Simulation summary

Within optB88-vdW, Hf2ZrSeTe5 (P3m1) (at 4 GPa) is found to have a cell volume per atom of 28 Å³ per atom.